Calculated properties

HfZrCSe in P63mc; PET-MAD-S 1.6 (machine-learned potential); elastic tensor component C44 122.0 GPa; Poisson's ratio from the Hill-averaged bulk and shear moduli 0.211; polycrystalline longitudinal sound velocity 5.643 km/s; polycrystalline shear wave velocity 3.415 km/s; elastic Debye temperature θ_D 444.8 K
In6GaP2As5 in R3m; PET-OMAD-S (machine-learned potential); elastic tensor component C44 23.19 GPa; Poisson's ratio from the Hill-averaged bulk and shear moduli 0.297; empirical-model Hv 4.055 GPa; polycrystalline longitudinal sound velocity 4.184 km/s; polycrystalline shear wave velocity 2.247 km/s; elastic Debye temperature θ_D 250.1 K
Mo2IrNi intermetallic in P4/mmm, tetragonal; PET-OMat-S (machine-learned potential); elastic tensor component C44 171.3 GPa; Poisson's ratio from the Hill-averaged bulk and shear moduli 0.305; polycrystalline longitudinal sound velocity 5.712 km/s; polycrystalline shear wave velocity 3.026 km/s; elastic Debye temperature θ_D 417.2 K
VMo5Al2 intermetallic in P-4m2, tetragonal; SevenNet-0 (machine-learned potential); elastic tensor component C44 72.14 GPa; Poisson's ratio from the Hill-averaged bulk and shear moduli 0.338; polycrystalline longitudinal sound velocity 6.362 km/s; polycrystalline shear wave velocity 3.145 km/s; elastic Debye temperature θ_D 424.4 K
CdTlAsSe in R3m, rhombohedral; PBEsol; elastic tensor component C44 14.98 GPa; Poisson's ratio from the Hill-averaged bulk and shear moduli 0.338; polycrystalline longitudinal sound velocity 3.274 km/s; polycrystalline shear wave velocity 1.619 km/s; elastic Debye temperature θ_D 175.5 K
Zn2PBr in P-4m2, tetragonal; PET-OMAD-S (machine-learned potential); elastic tensor component C44 19.30 GPa; Poisson's ratio from the Hill-averaged bulk and shear moduli 0.314; polycrystalline longitudinal sound velocity 4.188 km/s; polycrystalline shear wave velocity 2.181 km/s; elastic Debye temperature θ_D 256.5 K
MgHgSi2P4 in I-4; PET-OMAD-S (machine-learned potential); elastic tensor component C44 46.14 GPa; Poisson's ratio from the Hill-averaged bulk and shear moduli 0.310; polycrystalline longitudinal sound velocity 5.560 km/s; polycrystalline shear wave velocity 2.917 km/s; elastic Debye temperature θ_D 353.5 K
MnAlSi in I4/mmm; PET-OMat-S (machine-learned potential); elastic tensor component C44 10.29 GPa; Poisson's ratio from the Hill-averaged bulk and shear moduli 0.359
Sn7Ge4Si in P3m1; GFN1-xTB (tight binding); elastic tensor component C44 16.34 GPa; Poisson's ratio from the Hill-averaged bulk and shear moduli 0.354; empirical-model Hv 2.646 GPa; polycrystalline longitudinal sound velocity 3.770 km/s; polycrystalline shear wave velocity 1.794 km/s; elastic Debye temperature θ_D 195.1 K
In3Ga2P3Sb2 in R3m, rhombohedral; PBEsol; elastic tensor component C44 23.03 GPa; Poisson's ratio from the Hill-averaged bulk and shear moduli 0.286; empirical-model Hv 4.268 GPa; polycrystalline longitudinal sound velocity 4.293 km/s; polycrystalline shear wave velocity 2.350 km/s; elastic Debye temperature θ_D 261.3 K
HgIn4Sb4Se in R3m, rhombohedral; PET-OMat-S (machine-learned potential); elastic tensor component C44 14.50 GPa; Poisson's ratio from the Hill-averaged bulk and shear moduli 0.316; polycrystalline longitudinal sound velocity 3.266 km/s; polycrystalline shear wave velocity 1.694 km/s; elastic Debye temperature θ_D 171.6 K
Al2GaN2As in P3m1, trigonal; PET-OMat-S (machine-learned potential); elastic tensor component C44 48.44 GPa; Poisson's ratio from the Hill-averaged bulk and shear moduli 0.323; empirical-model Hv 7.040 GPa; polycrystalline longitudinal sound velocity 6.343 km/s; polycrystalline shear wave velocity 3.244 km/s; elastic Debye temperature θ_D 447.2 K
La2CuSi in Fm-3m; PBEsol; elastic tensor component C44 24.78 GPa; Drude plasma energy ħω_p averaged over directions 3.211 eV; ρ_0λ averaged over transport directions 17.37 10⁻¹⁶ Ω m²; Poisson's ratio from the Hill-averaged bulk and shear moduli 0.354; polycrystalline longitudinal sound velocity 3.779 km/s; polycrystalline shear wave velocity 1.796 km/s
Sr3Ti2GeO9 in P-3m1; MACE-MPA-0 (machine-learned potential); elastic tensor component C44 103.9 GPa; Poisson's ratio from the Hill-averaged bulk and shear moduli 0.233; polycrystalline longitudinal sound velocity 7.672 km/s; polycrystalline shear wave velocity 4.526 km/s; elastic Debye temperature θ_D 653.5 K
MgCd4Se3Te2 in R3m, rhombohedral; PET-MAD-S 1.6 (machine-learned potential); elastic tensor component C44 13.49 GPa; Poisson's ratio from the Hill-averaged bulk and shear moduli 0.339; polycrystalline longitudinal sound velocity 3.487 km/s; polycrystalline shear wave velocity 1.719 km/s; elastic Debye temperature θ_D 183.2 K
thallous hexafluorophosphate in R-3, rhombohedral; PET-MAD-S 1.6 (machine-learned potential); elastic tensor component C44 3.59 GPa; Poisson's ratio from the Hill-averaged bulk and shear moduli 0.330; polycrystalline longitudinal sound velocity 2.525 km/s; polycrystalline shear wave velocity 1.273 km/s; elastic Debye temperature θ_D 174.8 K
TiPdPb intermetallic in F-43m, cubic; LDA; elastic tensor component C44 50.58 GPa; Poisson's ratio from the Hill-averaged bulk and shear moduli 0.350; polycrystalline longitudinal sound velocity 4.317 km/s; polycrystalline shear wave velocity 2.072 km/s; elastic Debye temperature θ_D 257.5 K
titanium indium boride (Ti2InB6) in R-3m, rhombohedral; PET-OMat-S (machine-learned potential); elastic tensor component C44 128.5 GPa; Poisson's ratio from the Hill-averaged bulk and shear moduli 0.199; polycrystalline longitudinal sound velocity 8.662 km/s; polycrystalline shear wave velocity 5.309 km/s; elastic Debye temperature θ_D 825.9 K
YAgZnAl2 intermetallic in I4mm, tetragonal; MACE-MPA-0 (machine-learned potential); elastic tensor component C44 49.27 GPa; Poisson's ratio from the Hill-averaged bulk and shear moduli 0.317; polycrystalline longitudinal sound velocity 4.961 km/s; polycrystalline shear wave velocity 2.567 km/s; elastic Debye temperature θ_D 317.6 K
NbNiCo4 intermetallic in F-43m, cubic; PBEsol; elastic tensor component C44 99.08 GPa; highest spin moment of any atom 1.019 μB; Poisson's ratio from the Hill-averaged bulk and shear moduli 0.314; polycrystalline longitudinal sound velocity 6.172 km/s; polycrystalline shear wave velocity 3.211 km/s; elastic Debye temperature θ_D 474.3 K
NaAg3ZrS4 in P-43m; PBEsol; elastic tensor component C44 10.16 GPa; Poisson's ratio from the Hill-averaged bulk and shear moduli 0.336; polycrystalline longitudinal sound velocity 3.706 km/s; polycrystalline shear wave velocity 1.841 km/s; elastic Debye temperature θ_D 212.3 K
MgGa2HfO6 in R3; MACE-MPA-0 (machine-learned potential); elastic tensor component C44 61.76 GPa; Poisson's ratio from the Hill-averaged bulk and shear moduli 0.307; polycrystalline longitudinal sound velocity 6.131 km/s; polycrystalline shear wave velocity 3.237 km/s; elastic Debye temperature θ_D 486.7 K
W2Nb2Ge3Si5 in P4mm, tetragonal; SevenNet-l3i5 (machine-learned potential); elastic tensor component C44 96.23 GPa; Poisson's ratio from the Hill-averaged bulk and shear moduli 0.307; polycrystalline longitudinal sound velocity 6.082 km/s; polycrystalline shear wave velocity 3.211 km/s; elastic Debye temperature θ_D 436.1 K
TaCr2Mn intermetallic in F-43m, cubic; BEEF-vdW; elastic tensor component C44 79.60 GPa; Poisson's ratio from the Hill-averaged bulk and shear moduli 0.309; polycrystalline longitudinal sound velocity 5.902 km/s; polycrystalline shear wave velocity 3.100 km/s; elastic Debye temperature θ_D 438.7 K
TaPt2Al in P4/mmm; HSE06; elastic tensor component C44 137.2 GPa
MnFe2Al3 intermetallic in P4/mmm, tetragonal; PET-OMat-S (machine-learned potential); elastic tensor component C44 130.2 GPa; Poisson's ratio from the Hill-averaged bulk and shear moduli 0.277; polycrystalline longitudinal sound velocity 6.848 km/s; polycrystalline shear wave velocity 3.803 km/s; elastic Debye temperature θ_D 548.0 K
hafnium cadmium carbide (Hf2CdC) in R-3m, rhombohedral; PET-OMat-S (machine-learned potential); elastic tensor component C44 50.17 GPa; Poisson's ratio from the Hill-averaged bulk and shear moduli 0.250; polycrystalline longitudinal sound velocity 4.322 km/s; polycrystalline shear wave velocity 2.496 km/s; elastic Debye temperature θ_D 316.8 K
zinc hafnium nitride (ZnHfN2) in I-42d, tetragonal; PET-MAD-S 1.6 (machine-learned potential); elastic tensor component C44 80.37 GPa; Poisson's ratio from the Hill-averaged bulk and shear moduli 0.337; polycrystalline longitudinal sound velocity 5.100 km/s; polycrystalline shear wave velocity 2.527 km/s; elastic Debye temperature θ_D 356.3 K
zinc iridium fluoride (ZnIrF6) in R-3, rhombohedral; MACE-MPA-0 (machine-learned potential); elastic tensor component C44 29.29 GPa; Poisson's ratio from the Hill-averaged bulk and shear moduli 0.190; polycrystalline longitudinal sound velocity 3.156 km/s; polycrystalline shear wave velocity 1.952 km/s; elastic Debye temperature θ_D 265.9 K
NbW2Mo intermetallic in Fm-3m, cubic; PBEsol; elastic tensor component C44 107.7 GPa; Drude plasma energy ħω_p averaged over directions 7.610 eV; ρ_0λ averaged over transport directions 7.537 10⁻¹⁶ Ω m²; Poisson's ratio from the Hill-averaged bulk and shear moduli 0.306; polycrystalline longitudinal sound velocity 5.524 km/s; polycrystalline shear wave velocity 2.921 km/s
ordered Zn0.25Hg0.75Se in I-42m, tetragonal; Stillinger-Weber (force field); elastic tensor component C44 25.03 GPa; Poisson's ratio from the Hill-averaged bulk and shear moduli 0.332; polycrystalline longitudinal sound velocity 3.295 km/s; polycrystalline shear wave velocity 1.653 km/s; elastic Debye temperature θ_D 184.6 K
ordered Ca0.8Ba0.2Te in I4/mmm, tetragonal; PET-OMAD-S (machine-learned potential); elastic tensor component C44 15.34 GPa; Poisson's ratio from the Hill-averaged bulk and shear moduli 0.249; polycrystalline longitudinal sound velocity 3.805 km/s; polycrystalline shear wave velocity 2.200 km/s; elastic Debye temperature θ_D 225.2 K